Simulation summary

RPBE//rev-vdW-DF2 predicts that adsorbed CH3C(CH2)NH2 → adsorbed CH2C(CH2)NH2 + adsorbed H on η2-CuAl(001) with Al/Cu termination, lattice axes labelled so that b < c < a (remark: not checked against measurements) has a ΔEr (each adsorbed species calculated separately) of 0.22 eV.
rev-vdW-DF2 predicts that SiCl2F* dissociation to SiCl2* and F* on C54-phase TiSi2(131) with mixed Si/Ti termination (indexed with a < b < c) (remark: not checked against measurements) has a ΔEr (each adsorbed species calculated separately) of -0.79 eV.
r²SCAN+rVV10//rev-vdW-DF2 predicts that the reaction Rh(C2H4)2(acac)* + O* → Rh(CH3C(O)CHC(CH2)O)(C2H4)2* + OH* on Rh(100) (acac: acetylacetonate) (remark: this method puts whole depositions too far uphill) has a ΔEr (each adsorbed species calculated separately) of -0.57 eV.
r²SCAN+rVV10//rev-vdW-DF2 predicts that the step SiI2OH* → SiI2* + OH* on the tetragonal polymorph of MoSi2, (110) facet, Mo/Si-terminated (remark: not checked against measurements) has a ΔEr (each adsorbed species calculated separately) of 0.64 eV.
r²SCAN on r²SCAN+rVV10 geometries predicts that the reaction Si-N + H2S → Si-SH + H-N of one molecule with one Si-N bond in Si2N2O (amorphous) (lowest found in a search over such bonds) (remark: the same calculation in r2SCAN+rVV10 missed its lab check on reaction energies; a learned potential made the glass) has a ΔEr with respect to the isolated gas molecule and the empty glass host (exothermic if < 0) of -0.36 eV.
HSE06-D3(BJ)//r²SCAN+rVV10 gives the reaction AsH2* → AsH* + H* (decomposition of an adsorbed fragment; the group's H moves to a surface Ge atom that is two bonds from its site, and its As atom bonds to a surface Ge atom that is two bonds from its site) at the two atoms of one dimer (Ge-AsH2 and Ge-H) on (001)-(2×1) surface of Si with a Ge surface layer one atom thick, clean away from the reaction site (2.36 nm² cell) (remark: not checked against measurements; a bare dimer is flat rather than buckled in some state; a state with two lone dangling bonds may have a lower, spin-polarized form) a ΔE_rxn of 0.11 eV.
optB88-vdW//rev-vdW-DF2 predicts that *CCCHO → *CHCC + *O over Ir(100) (remark: not checked against measurements) has a ΔEr (each adsorbed species calculated separately) of 0.33 eV.
rev-vdW-DF2 predicts that the reaction CH3CHCH* → CH3CCH* + H* on Si/Ti-terminated Ti5Si3(0001) (remark: not checked against measurements; the program warned about an electronic state) has a ΔEr (each adsorbed species calculated separately) of -1.97 eV.
RPBE//r²SCAN+rVV10 predicts that the reaction Si-O-H* + SiH3(NiPr2) → Si-O-SiH3* + HNiPr2 (next cycle's ligand exchange; following O-H* + SiCl4 → O-SiCl3* + HCl and then O-SiCl3* + H2O → O-SiCl2(OH)* + HCl and then O-SiCl2(OH)* + H2O → O-SiCl(OH)2* + HCl and then O-SiCl(OH)2* + H2O → O-Si(OH)3* + HCl; the grafted Si is bonded to one O of the surface) on α-cristobalite SiO2(101) slab with 4.9 single Si–OH groups per square nanometer of surface (1.63 nm² cell) (remark: not checked against measurements; the by-product is still bonded) has an energy of reaction with all products still adsorbed, relative to the isolated reactants of 0.28 eV and a desorption energy of the gaseous byproduct of -0.95 eV.
rev-vdW-DF2 gives the reaction cyclo[C(CHCH2)CHCHCHCH]* → cyclo[C(CCH2)CHCHCHCH]* + H* on Ni-terminated δ-Ni2Si(100) (axes b < a < c) precovered with 15.3 Si per nm² (1.05 nm² cell) (remark: not checked against measurements; the surface itself rearranges) a ΔEr (each adsorbed species calculated separately) of 0.32 eV.
r²SCAN+rVV10//rev-vdW-DF2 predicts that N₂H₄* → NH₂NH* + H* on Mo(321) precovered with 10.8 F/nm² (slab area 1.11 × 10⁻¹⁴ cm² per cell) (remark: not checked against measurements; the layer rearranges into a higher form than its reference, and a lower one may exist) has a ΔEr (each adsorbed species calculated separately) of -0.38 eV.
HSE06-D3(BJ)//r²SCAN+rVV10 predicts that the reaction AlMe2* → AlMe* + Me* (further dissociation; following AlMe3 → AlMe2* + Me*; the grafted Al is bonded to two Si of the surface) on bare Si(100), with buckled dimers (p(2×2)) (1.18 nm² cell) (remark: not checked against measurements) has a ΔEr of -0.80 eV and a reaction energy (to the product, at the best site found) of -1.26 eV.
rev-vdW-DF2 on r²SCAN+rVV10 geometries predicts that the reaction Si-O + H2S → Si-SH + H-O of one molecule with one Si-O bond in HfSiO4 (amorphous) (at one 1.65 Å bond picked as typical, with the attacked Si bonded to 4 O, and the leaving O to 1 Si and 2 Hf at angles of 95° and 127° to the bond) (remark: the same calculation in r2SCAN+rVV10 missed its lab check on reaction energies; a learned potential made the glass; other bonds change too; the search is unsure in glasses with a metal; the molecule splits at another bond first) has a ΔEr with respect to the isolated gas molecule and the empty glass host (exothermic if < 0) of 1.86 eV.
RPBE//rev-vdW-DF2 gives the breakdown of surface-bound SiCl3CH3 to adsorbed CH3 and SiCl3 fragments on (010)-oriented ScSi (Sc/Si surface termination, unit cell edges c < a < b) (remark: not checked against measurements) a ΔEr (each adsorbed species calculated separately) of -1.14 eV.
RPBE//rev-vdW-DF2 predicts that cleavage of chlorine from surface-bound AlClI2, with AlI2 and Cl both staying adsorbed, on Ni2Al3(10-11) terminated by aluminum (remark: this method puts whole depositions too far uphill) has a ΔEr (each adsorbed species calculated separately) of -0.06 eV.
optB88-vdW//rev-vdW-DF2 predicts that CH3C(CH3)NCH(ads) → CH3C(CH3)N(ads) + CH(ads) on NiAl(100) with Al termination (remark: not checked against measurements) has a ΔEr (each adsorbed species calculated separately) of -1.06 eV.
optB88-vdW//rev-vdW-DF2 gives the reaction CN* → C* + N* on Al/Co-terminated CoAl(110) precovered with 3.3 I per nm² (0.91 nm² cell) (remark: not checked against measurements) a ΔEr (each adsorbed species calculated separately) of 0.37 eV.
r²SCAN+rVV10 predicts that the ligand transfer F* + AlCl2(CH3) → Cl* + AlFCl(CH3), which hands Cl to a top Mg atom (originally bonded to 5 F) on MgF2(110) (1.58 nm² cell) (remark: not checked against measurements; the ligand ends on another atom) has a ΔE from the most strongly bound state found to the isolated products of 2.59 eV.
PBE0-D3(BJ) on r²SCAN+rVV10 geometries gives the reaction Si-O + H2S → Si-SH + H-O of one molecule with one Si-O bond in phosphosilicate glass with one P to eight Si (modelled as Si32P4O74) (at one 1.63 Å bond picked for a low product, with the attacked Si bonded to 4 O, and the leaving O to 2 Si at an angle of 137° to the bond) (remark: the same calculation in r2SCAN+rVV10 missed its lab check on reaction energies; the glass is a bond-switching model) a ΔEr with respect to the isolated gas molecule and the empty glass host (exothermic if < 0) of 0.02 eV.
rev-vdW-DF2 predicts that the dissociation Rh(CH2CHCH2)(CO)* → Rh(CH2CHCH2)* + CO* on the Si-terminated RhSi(011) surface (MnP structure, axis setting b < a < c) precovered with 15.2 Si atoms per nm² (1.58 nm² cell) (remark: this method puts whole depositions too far uphill; the surface itself rearranges) has a ΔEr (each adsorbed species calculated separately) of -0.06 eV.
r²SCAN+rVV10 gives the reaction SiH2Cl* → SiH2* + Cl* (decomposition of an adsorbed fragment; the group's Cl moves to a surface Ge atom that is three or more bonds from its site, and its Si atom bonds to a surface Ge atom that is two bonds from its site) at the two atoms of one dimer (Ge-SiH2Cl and Sn-Cl) on otherwise clean germanium (001)-(2×1) surface (2.56 nm² cell) (remark: not checked against measurements; the reference surface relaxed to a lower form) a reaction energy to the product at the most stable site found of 0.09 eV.
rev-vdW-DF2 predicts that the reaction CH2C(O)CCHCHC* + O* → CHC(O)CCHCHC* + OH* on the Pt(111) surface (remark: not checked against measurements) has a ΔEr (each adsorbed species calculated separately) of -0.03 eV.
r²SCAN on r²SCAN+rVV10 geometries predicts that the reaction Si-C + CH3OH → Si-OCH3 + H-C of one molecule with one Si-C bond in organosilicate glass (SiCOH) with CH2 as a quarter of its bridges (modelled as Si32C16O48H32) (at one 1.88 Å bond picked as typical, with the attacked Si bonded to 2 O and 2 C, and the leaving C to 2 H and 2 Si at angles of 107°, 108° and 118° to the bond) (remark: the same calculation in r2SCAN+rVV10 missed its lab check on reaction energies; the glass is a bond-switching model) has a ΔEr with respect to the isolated gas molecule and the empty glass host (exothermic if < 0) of -0.22 eV.
optB88-vdW//rev-vdW-DF2 predicts that the elementary step cyclo[CH2CH2CH2CH2CH]* → cyclo[CH2CH2CH2CHCH]* + H* on the Cu(111) surface (remark: not checked against measurements) has a ΔEr (each adsorbed species calculated separately) of -0.11 eV.
r²SCAN+rVV10//rev-vdW-DF2 gives the reaction Ti(N(CH3)2)3(Cp)* + H* → Ti(N(CH3)2)3* + CpH* on Si-terminated TiSi(210) (axes b < c < a) (remark: this method puts whole depositions too far uphill) a ΔEr (each adsorbed species calculated separately) of -0.92 eV.
rev-vdW-DF2 on r²SCAN+rVV10 geometries predicts that the reaction Na-O + HF → Na-F + H-O of one molecule with one Na-O bond in Na2Si2O5 (amorphous) (mean over 3 typical bonds) (remark: the same calculation in r2SCAN+rVV10 missed its lab check on reaction energies; a learned potential made the glass; the search is unsure in glasses with a metal; many such bonds gave no path; at some sites the attacked bond doesn't fully break) has a ΔEr with respect to the isolated gas molecule and the empty glass host (exothermic if < 0) of -0.77 eV.
optB88-vdW//rev-vdW-DF2 predicts that the reaction Ta((CH3)3CN)(N(CH3)2)2(NH2)* + H* → Ta((CH3)3CN)(N(CH3)2)(NH2)* + HN(CH3)2* on N-terminated ε-TaN(10-11) (remark: this method puts whole depositions too far uphill) has a ΔEr (each adsorbed species calculated separately) of -0.01 eV.
optB88-vdW//rev-vdW-DF2 predicts that the reaction CF4* → CF3* + F* on Co(0001) (remark: not checked against measurements) has a ΔEr (each adsorbed species calculated separately) of -0.57 eV.
optB88-vdW//rev-vdW-DF2 gives the reaction HfCpCl3* → HfCl3* + (Cp)* on Hf/N-terminated HfN(100) (remark: this method puts whole depositions too far uphill) a ΔEr (each adsorbed species calculated separately) of 0.39 eV.
RPBE//rev-vdW-DF2 predicts that AlClI2* → AlI2* + Cl* over the clean Al-terminated D023-ZrAl3(110) surface (remark: this method puts whole depositions too far uphill) has a ΔEr (each adsorbed species calculated separately) of -0.17 eV.
rev-vdW-DF2 gives the decomposition of Ru(PF3)2* to Ru(PF3)* + PF3* on Si-covered Ru/Si-terminated RuSi(110) (CsCl structure type) at 14.4 Si/nm² (0.97 nm² cell) (remark: this method puts whole depositions too far uphill; the surface itself rearranges; the layer rearranges into a higher form than its reference, and a lower one may exist; an adsorbed state may be short-lived) a ΔEr (each adsorbed species calculated separately) of 0.39 eV.
PBE0-D3(BJ) on r²SCAN+rVV10 geometries gives the reaction La-O + HF → La-F + H-O of one molecule with one La-O bond in La2Hf2O7 (amorphous) (lowest found in a search over such bonds) (remark: the same calculation in r2SCAN+rVV10 missed its lab check on reaction energies; a learned potential made the glass; the search is unsure in glasses with a metal) a ΔEr with respect to the isolated gas molecule and the empty glass host (exothermic if < 0) of -2.07 eV.